Task: estimate the SevenNet-l3i5 (machine-learned potential) result for Fe2Co3Sb4 (Cm).
Answer: incompressibility 82 GPa

Task: estimate the PET-MAD-S 1.6 (machine-learned potential) result for GaAl4InP3Sb3 (Pm).
Answer: incompressibility 61 GPa

Q: What does PBEsol+D3 give for CsLiBr2 (Immm)?
A: The incompressibility is 16 GPa.

Q: What does DFT (PBEsol) give for Ti4In (Immm)?
A: The incompressibility is 115 GPa.

Task: estimate the DFT (PBEsol) result for LaCoNiGa5 (Imm2).
Answer: incompressibility 101 GPa

Task: estimate the MACE-MPA-0 (machine-learned potential) result for VIn4 (Im-3m).
Answer: incompressibility 54 GPa

Q: What does rigid-ion Morse (force field) give for Ba2SrMg3O6 (C2)?
A: The incompressibility is 70 GPa.

Q: What does hybrid DFT (HSE06) give for Hf6CN (P-31c)?
A: The incompressibility is 155 GPa.

Q: What does DFT (PBEsol) give for Ti2MoWAg6Al6 (Fmmm)?
A: The incompressibility is 130 GPa.

Task: estimate the bond-order (force field) result for Zn3Cd5Te8 (P1) (remark: doubtful: it relaxed to a cell whose proportions differ from the given one's by over 8%).
Answer: incompressibility 27 GPa

Q: What does DFT (r2SCAN) give for SrCaSi (P4/nmm)?
A: The incompressibility is 35 GPa.

Q: What does PET-MAD-S 1.6 (machine-learned potential) give for Pb2Cd2S3Te (Cm)?
A: The incompressibility is 51 GPa.